amorphous In-Ga-Zn-O (In:Ga:Zn = 1:2:1), O atom (bonded to 1 In, 2 Ga and 1 Zn at 1.88 to 2.46 Å), pristine, quenched model 5 by r2SCAN with semicore states (remark: such values missed their lab check; a learned potential made the glass) → ¹⁷O quadrupolar coupling constant C_Q -2.17 MHz
amorphous In-Zn oxide (In:Zn = 1:3), O atom (bonded to 1 In and 3 Zn; 3.37 Å from the defect) at an O vacancy (charge +2; the missing O was bonded to 1 In and 2 Zn; nearest metals Zn at 2.2 Å, In at 2.2 Å, Zn at 2.2 Å, Zn at 2.5 Å and Zn at 2.8 Å) by r²SCAN (remark: such values missed their lab check; a learned potential made the glass) → ¹⁷O quadrupolar coupling constant C_Q -1.69 MHz, electric field gradient asymmetry parameter 0.88
Ga-Zn-O in the amorphous phase (Ga:Zn at. ratio 2:1), O atom (bonded to 2 Ga and 1 Zn; 3.15 Å from the defect) at an O vacancy holding one H (charge -1; as H on metal; the missing O was bonded to 3 Ga; nearest metals Ga at 1.2 Å, Ga at 1.8 Å, Ga at 2.8 Å, Ga at 2.9 Å and Zn at 3.5 Å) by LAK on r2SCAN geometries (remark: such values missed their lab check; a learned potential made the glass; metals trap two of the electrons) → ¹⁷O quadrupolar coupling constant C_Q 5.00 MHz
amorphous In-Ga-Zn-O (In:Ga:Zn = 5:1:6), O atom (bonded to 1 In and 3 Zn; 3.04 Å from the defect) at an O vacancy (charge +2; the missing O was bonded to 4 Zn; nearest metals Zn at 2.5 Å, Zn at 2.6 Å, Zn at 2.6 Å, Zn at 2.9 Å and Zn at 3.0 Å) by LAK on r2SCAN geometries (remark: such values missed their lab check; a learned potential made the glass) → ¹⁷O quadrupolar coupling constant C_Q -2.02 MHz
Ga-Zn-O in the amorphous phase (Ga:Zn at. ratio 1:1), O atom (bonded to 1 Ga and 2 Zn; 3.87 Å from the defect) at an O vacancy holding one H (charge -1; as H on metal; the missing O was bonded to 2 Ga and 1 Zn; nearest metals Ga at 1.4 Å, Ga at 2.0 Å, Zn at 2.0 Å, Ga at 3.3 Å and Ga at 3.5 Å) by HSE06 on r2SCAN geometries (remark: such values missed their lab check; a learned potential made the glass; metals trap two of the electrons; includes a lasting rearrangement of the glass) → ¹⁷O quadrupolar coupling constant C_Q 4.77 MHz
Ga-Zn-O in the amorphous phase (Ga:Zn at. ratio 1:5), O atom (bonded to 1 Ga and 3 Zn; 3.12 Å from the defect) at an O vacancy (charge +2; the missing O was bonded to 4 Zn; nearest metals Zn at 2.1 Å, Zn at 2.4 Å, Zn at 2.6 Å, Zn at 3.0 Å and Ga at 3.2 Å) by r²SCAN (remark: such values missed their lab check; a learned potential made the glass; includes a lasting rearrangement of the glass) → ¹⁷O quadrupolar coupling constant C_Q -2.22 MHz, electric field gradient asymmetry parameter 0.57
In-Ga-O in the amorphous phase (In:Ga at. ratio 1:5), O atom (bonded to 3 Ga at 1.87 to 1.96 Å), pristine, quenched model 6 by r2SCAN with semicore states (remark: such values missed their lab check; a learned potential made the glass) → ¹⁷O quadrupolar coupling constant C_Q 4.97 MHz
amorphous In-Ga oxide (In:Ga = 1:2), O atom (bonded to 1 In and 2 Ga; 2.33 Å from the defect) at an O vacancy (charge +2; the missing O was bonded to 1 In and 2 Ga; nearest metals Ga at 2.0 Å, Ga at 2.1 Å, In at 2.2 Å, Ga at 3.3 Å and Ga at 3.5 Å) by LAK on r2SCAN geometries (remark: such values missed their lab check; a learned potential made the glass) → ¹⁷O quadrupolar coupling constant C_Q 5.65 MHz